Calculated properties

## HfIr₂W₂Zr (space group Imm2, No. 44)
r2SCAN results
density ρ: 16.21 g cm⁻³
⟨dNN⟩: 2.746 Å
a-axis lattice constant: 5.115 Å
cell length b: 5.451 Å
unit-cell parameter c: 7.506 Å
average distance from W to its 6 nearest neighbors: 2.618 Å

## Mo₂Se₄Te₄TiW (space group Cm, No. 8)
r²SCAN+D3(BJ) results
density ρ: 7.443 g cm⁻³
⟨dNN⟩: 2.593 Å
a-axis lattice constant: 27.59 Å
cell length b: 3.453 Å
unit-cell parameter c: 5.995 Å
lattice angle β of the conventional cell: 102.5 degrees

## Pb₅S₃Se₃Sn (space group Cm, No. 8)
r2SCAN results
density ρ: 7.393 g cm⁻³
⟨dNN⟩: 2.931 Å
a-axis lattice constant: 22.25 Å
cell length b: 4.276 Å
unit-cell parameter c: 7.436 Å
lattice angle β of the conventional cell: 109.2 degrees

## Ag₂Au₂Ba₃In₂ (space group Cm, No. 8)
r2SCAN results
density ρ: 7.722 g cm⁻³
⟨dNN⟩: 3.033 Å
a-axis lattice constant: 12.38 Å
cell length b: 4.878 Å
unit-cell parameter c: 9.645 Å
lattice angle β of the conventional cell: 112.5 degrees

## O₆SnV₂ (space group Cm, No. 8)
r2SCAN results
density ρ: 5.234 g cm⁻³
⟨dNN⟩: 1.885 Å
a-axis lattice constant: 14.21 Å
cell length b: 3.048 Å
unit-cell parameter c: 4.652 Å
lattice angle β of the conventional cell: 94.59 degrees

## B₄CrFeNb₄ (space group P4/m, No. 83)
PBEsol results
density ρ: 7.791 g cm⁻³
⟨dNN⟩: 2.155 Å
a-axis lattice constant: 5.865 Å
unit-cell parameter c: 3.239 Å
average distance from Fe to its 4 nearest neighbors: 2.390 Å
average distance from Cr to its 4 nearest neighbors: 2.362 Å

## Lu₃O₁₂Sb₃Te (space group P1, No. 1)
HSE06+D3 results
density ρ: 7.827 g cm⁻³
⟨dNN⟩: 2.004 Å
a-axis lattice constant: 6.376 Å
cell length b: 6.508 Å
unit-cell parameter c: 6.585 Å
average distance from Sb to its 3 nearest neighbors: 2.058 Å

## AuBaCu₂Pt₂ (space group Cccm, No. 66)
r2SCAN results
density ρ: 12.46 g cm⁻³
⟨dNN⟩: 2.724 Å
a-axis lattice constant: 5.651 Å
cell length b: 9.467 Å
unit-cell parameter c: 8.489 Å
average distance from Au to its 8 nearest neighbors: 2.746 Å

## Ir₃RhRu₂Zr₂ (space group Fmmm, No. 69)
r2SCAN results
density ρ: 14.35 g cm⁻³
⟨dNN⟩: 2.784 Å
a-axis lattice constant: 7.863 Å
cell length b: 7.887 Å
unit-cell parameter c: 7.945 Å
average distance from Ir to its 12 nearest neighbors: 2.793 Å

## CoCuInSb (space group Pmn2₁, No. 31)
r2SCAN results
density ρ: 8.970 g cm⁻³
⟨dNN⟩: 2.584 Å
a-axis lattice constant: 3.949 Å
cell length b: 6.489 Å
unit-cell parameter c: 5.187 Å
average distance from Sb to its 7 nearest neighbors: 2.707 Å

## Ta4Nb3WIr2 (space group Amm2)
r2SCAN results
density ρ: 15.38 g cm⁻³
⟨dNN⟩: 2.778 Å
a-axis lattice constant: 4.609 Å
cell length b: 4.610 Å
unit-cell parameter c: 15.97 Å
average distance from W to its 14 nearest neighbors: 2.994 Å

## Fe₉S₈ (space group Fm3̄m, No. 225)
PBEsol results
remark: doubtful
density ρ: 5.530 g cm⁻³
⟨dNN⟩: 2.153 Å
a-axis lattice constant: 9.697 Å
average distance from S to its 4 nearest neighbors: 2.183 Å

## Hf₂N₂Ti (space group C2/m, No. 12)
r2SCAN results
density ρ: 11.09 g cm⁻³
⟨dNN⟩: 2.110 Å
a-axis lattice constant: 10.03 Å
cell length b: 4.597 Å
unit-cell parameter c: 6.150 Å
lattice angle β of the conventional cell: 113.9 degrees

## As₂PSc₄Se (space group P4/mmm, No. 123)
r2SCAN results
density ρ: 4.569 g cm⁻³
⟨dNN⟩: 2.713 Å
a-axis lattice constant: 5.426 Å
unit-cell parameter c: 5.427 Å
average distance from As to its 6 nearest neighbors: 2.713 Å
average distance from P to its 6 nearest neighbors: 2.713 Å

## Ca₂O₁₀PbTi₃ (space group P1̄, No. 2)
PBEsol results
density ρ: 4.712 g cm⁻³
⟨dNN⟩: 1.908 Å
a-axis lattice constant: 5.530 Å
cell length b: 5.887 Å
unit-cell parameter c: 7.263 Å
average distance from Ti to its 4 nearest neighbors: 1.862 Å

## Ag₂As₂Cu₄S₅Se₃ (space group Cm, No. 8)
r2SCAN results
density ρ: 5.122 g cm⁻³
⟨dNN⟩: 2.316 Å
a-axis lattice constant: 10.41 Å
cell length b: 7.964 Å
unit-cell parameter c: 7.956 Å
lattice angle β of the conventional cell: 90.41 degrees

## LaYLu2O6 (space group Pmn21)
PBEsol results
density ρ: 8.070 g cm⁻³
⟨dNN⟩: 2.210 Å
a-axis lattice constant: 8.264 Å
cell length b: 5.915 Å
unit-cell parameter c: 5.672 Å
average distance from La to its 8 nearest neighbors: 2.637 Å

## Sn3GeCSi7 (space group Cm)
PBEsol results
density ρ: 4.216 g cm⁻³
⟨dNN⟩: 2.277 Å
a-axis lattice constant: 12.69 Å
cell length b: 3.865 Å
unit-cell parameter c: 11.20 Å
lattice angle β of the conventional cell: 114.0 degrees

## CeSn3S8 (space group Pm-3m)
r2SCAN results
density ρ: 4.608 g cm⁻³
⟨dNN⟩: 2.799 Å
a-axis lattice constant: 6.473 Å
average distance from Ce to its 8 nearest neighbors: 2.822 Å
average distance from Sn to its 8 nearest neighbors: 2.797 Å

## AlAsIn₃Sb₃ (space group Cm, No. 8)
r2SCAN results
density ρ: 5.288 g cm⁻³
⟨dNN⟩: 2.630 Å
a-axis lattice constant: 8.963 Å
cell length b: 8.984 Å
unit-cell parameter c: 7.738 Å
lattice angle β of the conventional cell: 125.1 degrees

## Ca₃Ge₄InLaSn (space group Pm, No. 6)
r2SCAN results
density ρ: 5.229 g cm⁻³
⟨dNN⟩: 2.833 Å
a-axis lattice constant: 7.426 Å
cell length b: 4.490 Å
unit-cell parameter c: 7.461 Å
lattice angle β of the conventional cell: 90.98 degrees

## AsGa₄InP₄ (space group C2, No. 5)
r2SCAN results
density ρ: 4.524 g cm⁻³
⟨dNN⟩: 2.397 Å
average distance from In to its 4 nearest neighbors: 2.521 Å

## Lu₄O₉Sr₃ (space group R3, No. 146)
HSE06 results
density ρ: 7.399 g cm⁻³
⟨dNN⟩: 2.241 Å
a-axis lattice constant: 5.882 Å
unit-cell parameter c: 24.87 Å
average distance from Sr to its 3 nearest neighbors: 2.486 Å

## Ag₃CdCu₂Mg₂ (space group C222, No. 21)
r2SCAN results
density ρ: 7.734 g cm⁻³
⟨dNN⟩: 2.812 Å
a-axis lattice constant: 5.746 Å
cell length b: 7.983 Å
unit-cell parameter c: 5.726 Å
average distance from Ag to its 12 nearest neighbors: 2.851 Å